DFT results

| compound | space group | case | method | remark | result |
|---|---|---|---|---|---|
| CdNiF4 | Cmmm | - | DFT (PBEsol) | - | lowest zone-center optical phonon frequency (negative if imaginary) 31.05 cm⁻¹ |
| Ru7SSi8 | P1, #1 | pair in the far arrangement | mBEEF | doubtful: it includes the strain energy of another functional's geometry | pair binding energy (negative = bound) -0.512 eV |
| Ti2ZrHfSi8 | Pmm2, #25 | neutral Zr_Hf, 48-atom simulation cell, with respect to the elemental phases | DFT (r2SCAN) | - | defect formation energy -0.3 eV |
| W3NbSi8 | P4/mmm, #123 | - | r2SCAN-L | - | density of electronic states g(E) within roughly 0.4 eV on either side of the Fermi level 0.201 states/eV per atom |
| (11-20)-oriented Ga2Au2ScY surface | P-3m1, #164 | 8.8 Å thick | DFT (r2SCAN) | - | work function φ 4.3 eV |
| BiPd3 | Pmma, #51 | - | hybrid DFT (HSE06) | doubtful: it includes the strain energy of another functional's geometry | E_f -0.4 eV/atom |
| (010)-oriented Co5FeZr6 surface | Cmmm, #65 | 6.7 Å thick | PBEsol+SOC | doubtful: it includes the strain energy of another functional's geometry | surface energy 1.8 J m-2 |
| FeMoBaP2 | I-4m2, #119 | - | mTASK | - | net magnetic moment μ 0.5 Bohr magnetons per atom |
| titanium monosulfide (TiS) | P6_3/mmc, #194 | O_S, 1/18 substitution | hybrid DFT (HSE06) | - | density of electronic states g(E) within roughly 0.4 eV on either side of the Fermi level 0.379 states/eV per atom |
| (100)-oriented VZnO3 surface | Pnma, #62 | 10.2 Å thick | DFT (r2SCAN) | - | highest spin moment of any atom 1.160 Bohr magnetons; density of electronic states g(E) within roughly 0.2 eV on either side of the Fermi level 0.161 states/eV per atom; spin polarisation near the Fermi level 100 % |
| Ga2PdRu | - | (110) film, approx. thickness 9 Å, Al instead of the outermost Ga | HISS | doubtful | work function φ 4.9 eV |
| Ta3HfSi2 | Fmm2, #42 | neutral Hf_Ta (next to 4 Hf, 4 Si and 7 Ta), 36 atoms/cell | HSE12s | - | density of electronic states g(E) within roughly 0.4 eV on either side of the Fermi level 0.447 states/eV per atom |
| La4Cd2Zn2SbP3O4 | Fmm2 | - | MACE-MPA-0 (machine-learned potential) | - | E_f -1.9 eV/atom |
| Hf4FeSi | P4/mcc | - | DFT (PBEsol) | - | volume per atom 18 A^3/atom |
| Al2Ga3InN6 | C2, #5 | - | PET-OMAD-S (machine-learned potential) | without LO-TO splitting | highest optical phonon frequency at Γ 699 cm⁻¹ |
| AuCu3-type In3U | - | Ga_In, 1/24 substitution | rVV10 | doubtful: the result may have an error that comes from the set-up or the analysis | highest spin moment of any atom 2.358 Bohr magnetons |
| Al3Ga3P4As2 | Cm, #8 | Ge_Ga (site 3 of 3), 1/9 substitution | DFT (r2SCAN) | - | substitutional energy 1.8 eV |
| (001)-oriented ordered Sr0.8Ca0.2O surface | I4/m, #87 | 7.6 Å thick | WC | - | ionization potential (IP) 3.1 eV |
| (110)-oriented Zn2Ni3La surface | Cmcm, #63 | 12.2 Å thick | DFT (PBEsol) | - | surface energy 1.4 J m-2 |
| (001)-oriented Co2IrW surface | Cmcm, #63 | 8.3 Å thick | optB88-vdW | - | work function φ 5.0 eV |
| (100)-oriented Ga3ZnY surface | I4mm, #107 | 8.3 Å thick | DFT (r2SCAN) | - | density of electronic states g(E) within roughly 0.2 eV on either side of the Fermi level 0.285 states/eV per atom |
| Hf3Ti2S4Se6 | - | Ga substituting for Ti (next to 1 S and 5 Se) in a sheet, 1 in 4 | hybrid DFT (HSE06) | - | calculated maximum bandgap in the neighbourhood of the Fermi energy 0.996 eV; calculated HOMO-LUMO gap 0.000 eV |
| Ta2MnF12 | - | neutral Vac_F (site 6 of 6) in a sheet, 30 atoms/cell | DFT (r2SCAN) | - | electron affinity 3.9 eV |
| (110)-oriented CuAg2Mg surface | Fm-3m, #225 | 11.1 Å thick | DFT (r2SCAN) | - | surface energy 1.0 J m-2 |
| Sr2CdO3 | P-3m1 | (10-10) surface, 12.3 Å film | hybrid DFT (HSE06) | - | calculated VBM–CBM gap 2.6 eV |
| Pt3Co7Fe4 | P4mm, #99 | Ag_Fe (site 1 of 4), 25% Ag doping | DFT (r2SCAN) | - | mean distance between the dopant and its 8 nearest neighbours 2.754 angstrom |
| ordered Ga0.75Al0.25P | P3m1, #156 | - | DFT (r2SCAN) | - | unit-cell edge length a 3.849 angstrom; c lattice constant 25.37 angstrom |
| (001)-oriented PtScMg surface | Pnma, #62 | 8.3 Å thick | v2-sregTM | - | work function φ 3.5 eV |
| Zr2Sb | I4/mmm, #139 | - | DFT (r2SCAN) | - | density of electronic states g(E) within roughly 0.2 eV on either side of the Fermi level 0.651 states/eV per atom |
| (010)-oriented ZnAu3Y3Mg2 surface | Amm2, #38 | 19.5 Å thick | DFT (r2SCAN) | - | work function φ 3.4 eV |
| TaZr2Ba3O9 | P-3m1, #164 | Hf_Zr, 1/4 substitution | vdW-DF3-opt2 | - | density of electronic states g(E) within roughly 0.4 eV on either side of the Fermi level 0.187 states/eV per atom |
| LaIr2Al3 | Cmcm | (110) surface, 12.3 Å film | N12 | - | density of electronic states g(E) within roughly 0.2 eV on either side of the Fermi level 0.594 states/eV per atom |